Simulation summary

LDA run on Ti2RhSi2 (P4/mbm, No. 127), (100) facet, thickness t = 9.1 Å finished: density of states within about 0.2 eV of the Fermi level = 0.625 states/eV per atom
PBEsol run on Y3Pt2PdIn2Sn (Amm2, No. 38) (remark: doubtful) finished: density of states within about 0.2 eV of the Fermi level = 0.465 states/eV per atom
r2SCAN+D3(BJ) run on Ti4C2O (C2/m), (001) surface, 9.2 Å film finished: density of states within about 0.2 eV of the Fermi level = 0.697 states/eV per atom
HSE06 run on Ba2AuSi (R3m, No. 160), (11-20) facet, thickness t = 8.9 Å finished: density of states within about 0.2 eV of the Fermi level = 0.470 states/eV per atom
r2SCAN-L run on BaPd2Sb2 (P4/nmm, No. 129) finished: density of states within about 0.2 eV of the Fermi level = 0.539 states/eV per atom
HSE06 run on InNiGe (F-43m, No. 216), (110) facet, thickness t = 6.3 Å finished: density of states within about 0.2 eV of the Fermi level = 0.402 states/eV per atom
r²SCAN run on Ag3InSn2 (Cmcm), (010) surface, 4.3 Å film finished: density of states within about 0.2 eV of the Fermi level = 0.429 states/eV per atom
HSE03 run on MgLaCu2, (10-10)-oriented slab, ca. 8 Å thick finished: density of states within about 0.2 eV of the Fermi level = 0.634 states/eV per atom